crystal  space group  theory  remark  relative total energy (P4/ncc phase taken as zero) [meV atom⁻¹]
tetragonal tungsten trioxide  No. 129  PBEsol  doubtful: it includes the strain energy of another functional's geometry  0.790